Calculated properties

When NiAs-type PtSb is calculated with r²SCAN, the intrinsic resistivity at 300 K is 18 μΩ·cm.
When ZrBeB (P-6m2) is calculated with r²SCAN, the intrinsic resistivity at 300 K is 13 μΩ·cm.